First-principles data

crystal, system, functional, remark, BE(Zn 2p3/2) relative to E_vac of the surface prior to adsorption (single-line experimental calibration) [eV]
hydroxylated (0001) slab of wurtzite ZnO (bridging OH: 5.6 nm⁻²), "surface Zn atom (bonded to 3 O, and to Cl of the adsorbate; 1.4 Å below the adsorbate-free surface's top heavy atom) beside reacted Cl2 (split into Cl (on Zn) and Cl (on O and Zn)), coverage 0.92 per nm²", HSE06 ΔSCF on r2SCAN+rVV10 geometries, "its lab check passed, but had no case like this; the slab has an unscreened polarization field; the slab's own field lowers the top's lines by roughly 0.2 eV against the substrate's; its calibration, in a metal, may not carry over; other products may be lower", 1024.54